First-principles data

Task: estimate the PBEsol ΔSCF on r²SCAN+rVV10 geometries result for a B atom (in B2H6; bonded to 4 H) of reacted B2H6 (rearranged) on pristine GaN(101̄0) (at a coverage of 1.01/nm²) (remark: its lab check passed, but had no case like this; other products may be lower).
Answer: B 1s binding energy (referenced to the vacuum level of the adsorbate-free surface, calibrated to one measured line) 194.19 eV

Task: estimate the HSE06 ΔSCF on r²SCAN+rVV10 geometries result for a B atom (in BF2; bonded to 2 F, and to N of the surface) of reacted BF3 (split into BF2 (on N and Si) and F (on Si)) on bare β-Si3N4(0001) (coverage 0.67 per nm²) (remark: its lab check passed, but had no case like this; the surface is metastable, as it has a lower form; other products may be lower; less sure, as electrons probably drifted into a level that the hole pulls down).
Answer: B 1s binding energy (referenced to the vacuum level of the adsorbate-free surface, calibrated to one measured line) 200.18 eV